| crystal | symmetry | case | method | formation energy [eV] |
|---|---|---|---|---|
| EuI2 | Pbca | neutral I vacancy (3-fold site), 24-atom cell, I-rich | r2SCAN | 3.89 |